| Compound | Case | Theory | Remark | Result |
|---|---|---|---|---|
| decomposition Al(CH₃)₃Cl* → Al(CH₃)₃* + Cl* over Al-terminated γ-TiAl(110) | - | RPBE//rev-vdW-DF2 | this method puts whole depositions too far uphill | surface reaction energy ΔE, each adsorbate in its own cell 0.05 eV |
| tetragonal ZrO₂:Gd,Nb (P42/nmc, 6.25% Gd and 6.25% Nb relative to all cations) | fully relaxed, single Zr₂₈Gd₂Nb₂O₆₄ SQS | HSE06 on r2SCAN+rVV10 geometries | the same calculation in r2SCAN+rVV10 missed its lab check | relative energy (polar Pca2_1 phase = 0) 11.1 meV per formula unit |
| free-standing (011) slab of polar orthorhombic (Pca21) ZrO₂ with 12 cation layers | c as polar axis, positive polar surface functionalized with OH⁻ and negative one with H⁺, areal density 1 per 38 Å² each | r2SCAN+rVV10 | the same calculation in HSE06 missed its lab check; sensitive to the arrangement of H; the k-mesh can miss a band edge | ionization energy from the bulk VBM at the positive polar surface 7.30 eV; ionization energy (IE) from the bulk VBM at the face with negative polarization charge 6.04 eV |
| SiC on Si-terminated Mo₃Si(110) | - | rev-vdW-DF2 | - | minimum adsorbate–surface C–Si distance 1.79 angstrom; minimum adsorbate–surface C–Mo distance 2.11 angstrom; shortest bond from adsorbate Si to surface Si 2.45 angstrom; minimum adsorbate–surface Si–Mo distance 2.81 angstrom; d_C–Si of the adsorbed species 1.83 angstrom |
| the reaction MoOCl4* → MoCl4* + O* on Mo(110) | - | rev-vdW-DF2 | the saddle has no imaginary mode on a rigid slab; it probably has a faster way to split; further bonds break past the saddle | molybdenum-oxygen distance in the activated complex (bond being broken) 2.56 angstrom; Q_ads^TS (Bader, net) -2.34 e; ZPVE correction to the forward barrier height -0.01 eV |
| C at the symmetric tilt GB in hcp Ru with boundary plane (11-23) and tilt axis [1-100] | interstitial, 1.21 solute atoms/nm² | LAK + Landauer transport | the same calculation in r2SCAN missed its lab check on pure metals' clean boundaries; may not be converged | change in specific resistance relative to the clean grain boundary -0.035 fΩ m²; AR 0.621 fΩ m²; 1 − T̄ (T̄ = mean electron transmission probability) 52.1 %; Landauer conductance per unit cross-sectional area 0.8381 ×10¹⁵ S/m² |
| bare W(110) | reaction AlMe2(OiPr) → AlC4H10O* + CH3* (AlMe2(OiPr) = isopropoxodimethylaluminium) at a full inhibitor layer of (dimethylamino)trimethylsilane (bound by SiMe3(NMe2) → SiC5H14N* + ½ H2; 2.0 per nm²), 1.48 nm² cell | optB88-vdW//r2SCAN+rVV10 | not checked against measurements; from a constrained structure, not a true saddle; the top may be a constrained point on the way into the layer | E_TS relative to the separated reactants 0.40 eV; ΔE_TS, inhibited minus uninhibited surface, each at its best site 2.94 eV |
| the gas-phase reaction NbO(NMe2)3 → Nb(O)H(NMe2)2 + MeN=CH2 | - | transition-state theory on CCSD(T)//PBE0-D3(BJ) | not checked against measurements | log10 of the high-pressure-limit rate constant in s⁻¹ at 200 °C -7.9; log10 of the high-pressure-limit rate constant in s⁻¹ at 300 °C -4.2; log10 of the high-pressure-limit rate constant in s⁻¹ at 400 °C -1.6 |